DFT results

r2SCAN predicts that Sr2RuO2S2 (Imm2) (ε_biax = +1% in the (001) plane) has a maximum first-shell bond length around sulfur of 3.346 Å and an ε⊥ (normal to the (001) plane) of -0.622 %.
PET-OMat-S (machine-learned potential) predicts that SnGe3O8 (P2) (-1% uniaxial strain along [001]) has a volume of 10.2 Å^3/atom.